Computed values

orthorhombic Br2Cl2PdTl2 (Cmmm)
functional: r2SCAN+rVV10
volume: 31.1 Å³ per atom

trigonal IrMn8Nb3 (P3m1)
functional: r2SCAN
volume: 14.3 Å³ per atom

tetragonal AuHf5Ru4 (P4/mmm)
functional: r2SCAN
volume: 17.4 Å³ per atom

monoclinic Ba2InSr6 (Pm)
functional: r2SCAN
volume: 55.2 Å³ per atom

tetragonal La2Mg3Sr (P4/mmm)
functional: r2SCAN
volume: 33.3 Å³ per atom

triclinic Co12O35Sr18 (P1)
functional: r2SCAN+U
volume: 13.9 Å³ per atom

rhombohedral Ce3InRb3Se8 (R-3m)
functional: r2SCAN+rVV10
volume: 33.3 Å³ per atom

monoclinic In2Mg3Sn2 (C2/m)
functional: r2SCAN
volume: 25.6 Å³ per atom